{"formula": "SbVS4", "case": "two-dimensional structure", "xc": "DFT-LDA", "vacuum work function [eV]": 5.72}
{"formula": "Sc2Ge2Te5", "sg": "P-3m1", "xc": "rev-vdW-DF2", "mean atomic volume [Å³/atom]": 28.5}
{"formula": "Pb4Zr2Sb2O13", "sg": "Imm2", "case": "-1.2% [100] uniaxial strain", "xc": "r2SCAN meta-GGA", "unit-cell parameter a [Å]": 7.454, "b lattice parameter [Å]": 7.596, "c-axis length [Å]": 10.75, "crystallographic density D_x [g cm⁻³]": 7.983, "average nearest-neighbor distance [Å]": 2.076, "minimum first-shell coordination distance d_min of O [Å]": 1.970}
{"formula": "ScInN2", "sg": "P4/mmm", "case": "+3.6% strain along [110], no Poisson relaxation", "xc": "GW (G0W0 from PBE)", "calculated direct band gap [eV]": 0.773}
{"formula": "Ti2SnMoS8", "sg": "C2/m", "xc": "PBE+SOC", "calculated band gap [eV]": 0.00}
{"formula": "LiNa2CuTe2", "sg": "P-6m2", "xc": "PET-OMat-S (machine-learned potential)", "remark": "without LO-TO splitting", "highest optical phonon frequency at Γ [cm⁻¹]": 412}
{"formula": "VSnTe4", "sg": "P3m1", "case": "magnetic ordering: ferromagnetic", "xc": "optB88-vdW", "remark": "doubtful: it includes the strain energy of another functional's geometry", "E_f [eV per atom]": -0.13}
{"formula": "La3TiO6", "sg": "P-62m", "xc": "SevenNet-l3i5 (machine-learned potential)", "elastic constant C44 [GPa]": 9.06, "polycrystalline Poisson's ratio ν (Hill average)": 0.407, "aggregate compressional wave velocity V_P [km s⁻¹]": 4.870, "transverse elastic wave velocity in the polycrystal [km s⁻¹]": 1.929, "Debye temperature from elastic constants [K]": 237.7}
{"formula": "HfZrSe4", "case": "two-dimensional structure, ΔL/L_0 = +2.4% along the in-plane direction orthogonal to a shortest lattice vector, other dimensions clamped", "xc": "DFT (PBE)", "conduction band minimum below the vacuum level [eV]": 5.04}
{"formula": "Pb2LaIrO6", "sg": "R-3", "xc": "MACE-MPA-0 (machine-learned potential)", "polycrystalline shear modulus in the Voigt-Reuss-Hill approximation [GPa]": 25.49, "Young's modulus E in the Hill approximation [GPa]": 69.13, "elastic constant C11 [GPa]": 109.9, "elastic constant C12 [GPa]": 63.45, "elastic constant C13 [GPa]": 58.80, "elastic constant C33 [GPa]": 140.7}
{"formula": "MgBrI", "sg": "P3m1", "case": "-0.8% [11-20] uniaxial strain", "xc": "DFT-LDA", "E_strain [meV atom⁻¹]": 0.334, "uniaxial stress σ (positive in tension) [GPa]": -0.420}
{"formula": "HfSi3C4", "sg": "P3m1", "case": "at 1.5 GPa", "xc": "DFT (PBE)", "unit-cell parameter a [Å]": 3.202, "c-axis length [Å]": 10.63, "crystallographic density D_x [g cm⁻³]": 5.466, "average nearest-neighbor distance [Å]": 1.925, "minimum first-shell coordination distance d_min of C [Å]": 1.857, "d_max from C to its first coordination shell [Å]": 2.072}